First-principles data

non-crystalline SiO2 carrying 4.1 Si-CH3 terminations per nm² of surface, C atom (in C5H10O2; bonded to 3 H and C; one of 3 alike) of reacted tBuCOOH (turned into C6H13O2 (with CH3 from the slab, on Si)), at a coverage of 0.69/nm² by r2SCAN ΔSCF on r2SCAN+rVV10 geometries (remark: not checked against measurements; one small patch, and a learned potential made the glass; other products may be lower) -> core-level C 1s binding-energy shift (relative to C bonded to 3 H and C in gaseous tBuCOOH, a mean over 3 such atoms) -1.14 eV, initial-state part of the C 1s shift (relative to C bonded to 3 H and C in gaseous tBuCOOH, a mean over 3 such atoms) -0.42 eV, final-state (screening) part of the C 1s shift (relative to C bonded to 3 H and C in gaseous tBuCOOH, a mean over 3 such atoms) -0.72 eV